First-principles data

Compound & Symmetry & Case & Method & Voronoi spin population of the atom [electrons] & N$_p$↑ − N$_p$↓ in the atom's PAW sphere [electrons] \\
\hline
monoclinic HfO2 & P21/c & F on O's site next to Sc on Hf's site, charge +1, spin 1/2, on the O site with 3 Hf at a mean 2.08 Å, about C1 symmetry, nucleus: F with 2 Hf at 2.15 to 2.27 Å and 1 Sc at 2.19 Å, part of the defect, 2.78 Å from the atom with the most spin & HSE06 & 0.006 & 0.005 \\